Calculations on K2NiF4-type rubidium tetrafluoromanganate(II) with hybrid DFT (HSE06) (remark: not the ground state) yield a calculated bandgap of 3.98 eV.
Calculations on K2Na2SeTe (space group P4mm) with RS-DDH yield a calculated direct band gap of 3.513 eV.
With DFT (r2SCAN), we obtain for tetragonal cadmium indium sulfide (CdIn2S4) (space group I-42m, tetragonal) a calculated direct band gap of 1.799 eV. Measurements on CdIn2S4 (Fd-3m) find a smallest direct gap of 2.62 eV (300 K, absorption).
With DFT-PBEsol, we obtain for MgCd3S2Se2 (space group R3m) a c13 of 38.68 GPa, a c33 of 87.60 GPa, a c44 of 13.99 GPa, a Poisson's ratio (Voigt–Reuss–Hill average) of 0.364, an aggregate compressional wave velocity VP of 4.043 km s⁻¹ and a transverse sound velocity vt of the polycrystalline aggregate of 1.867 km s⁻¹.
Calculations on orthorhombic manganese(II) oxide (MnO) (space group Cmc21, orthorhombic) with PBEsol+U yield a magnetization M of 0.00 μB/atom.
With DFT (r2SCAN), we obtain for tetragonal MgMnGe (space group P4/nmm, tetragonal) a magnetization M of 1.17 μB/atom.
With DFT-PBEsol, we obtain for orthorhombic SrRhNi (space group Imma, orthorhombic) a density of states N(E) averaged over approximately EF ± 0.2 eV of 0.849 states/eV per atom, a Hill-averaged shear modulus GH of 45.80 GPa, an aggregate Young's modulus Y (VRH) of 120.3 GPa, a directionally averaged bare plasma frequency of 3.684 eV, a ρ × λ (directional average) of 13.47 10⁻¹⁶ Ω m² and a Poisson's ratio (Voigt–Reuss–Hill average) of 0.314.
Calculations on AuAlO2 (space group Pna21) with AM05 (remark: doubtful: it relaxed to a cell whose proportions differ from the given one's by over 8%) yield an E_form of -1.62 eV per atom.